Simulation summary

Q: What does r²SCAN+U give for Sm2CoAlO6 [P21/c]?
A: The four-phonon contribution to the total scattering rate of heat-carrying phonons at room temperature (BTE, r2SCAN+U) is 4 %, the phonon thermal conductivity κph in the direction where it is highest, from the Boltzmann equation with r2SCAN+U at room temperature is 8.20 W/(m·K), the mean free path at which the normalized cumulative κph reaches 0.5 at room temperature in r²SCAN+U BTE calculations is 104.8 nm and the orientation-averaged κph at room temperature with all elements monoisotopic (Boltzmann transport, r2SCAN with a Hubbard U correction) is 7.83 W/(m·K).

Task: estimate the r²SCAN result for NbTiZrAs [#63].
Answer: average volume per atom 18.0 Å3/atom

Task: estimate the HSE result for Cd3O2S [#36].
Answer: calculated Eg 1.47 eV

Task: estimate the r²SCAN+rVV10 result for ScHgCsI6 [#216].
Answer: mass per unit volume 4.70 g/cm^3, ΔE vs. competing phases 174 meV per atom and E_coh per atom 2.60 eV per atom

Task: estimate the r²SCAN result for CaPaPt2P2 [P-3m1].
Answer: signed spin polarisation of the current (majority +, minority −) -42 %, lowest Drude plasma frequency in any crystal direction 1.47 eV, plasma frequency maximized over polarization directions 1.86 eV, ρλ product 46.4 10⁻¹⁶ Ω m², ρλ figure of merit along the optimum axis 42.2 10⁻¹⁶ Ω m² and ρ × λ (worst-case axis) 57.8 10⁻¹⁶ Ω m²

Q: What does HSE give for Ag2Sr3O6 [#47]?
A: The calculated Eg is 2.62 eV.

Q: What does GGA-PBEsol give for Nb3AcK2O9 [#123]?
A: The bulk resistivity at room temperature is 29.0 uOhm cm.

Task: estimate the isotropic Eliashberg theory in PBEsol result for PdSeS [#198].
Answer: superconducting transition temperature from isotropic Eliashberg theory 9.2 K